First-principles data

HSE06 predicts that a complex of a Zr-for-Si substitution and a Zr-for-Si substitution in quartz (silica) (P3221) (spin-1/2 center with charge -1 and roughly C1 symmetry) (remark: a lower, rearranged state exists) has a total spin population on the O atoms of 0.30 electrons, a total spin population on the Si atoms of 0.01 electrons and a total spin population on the Zr atoms of 0.68 electrons.

r2SCAN+rVV10 on rescaled r2SCAN geometries predicts that O trapped at a vacancy of Ta in TiTaN2 (I41/amd) (O next to 1 Ti and 2 Ta and 3 N, one Ti atom moved from its own site to a site of Ta, including the vacancy's formation, O taken from O2 gas, removed Ta referred to the pure element) (remark: not checked against measurements; the real crystal is probably full of vacancies, unlike this ideal one) has a dissolution energy neglecting zero-point vibrations of -0.76 eV and a ΔE_sol (with r2SCAN ZPE correction) of -0.69 eV.